When Cs5KZnSe4 (space group Cc) is calculated with GGA-PBEsol (remark: doubtful: it includes the strain energy of another functional's geometry), the ΔE_f is -1.22 eV per atom.
When a neutral Ir monovacancy (V_Ir) in A15 Nb3Ir (32-atom supercell) is calculated with GGA-PBEsol, the electronic DOS in a window of about ±0.4 eV centered on the Fermi energy is 0.855 states/eV per atom.
When a neutral Li-on-Se antisite in Li8SeS3 (space group Pm-3m) (48-atom cell) is calculated with GGA-PBE, the net μ_spin per cell is 1 μB and the maximum atom-resolved spin moment is 0.116 μB.
When Na2Ag2Sb4Se7S (space group Cm) is calculated with GGA-PBEsol, the mixing enthalpy with respect to R3m Ag4Sb4Se7S and R3m Na4Sb4Se7S is 13.78 meV atom⁻¹.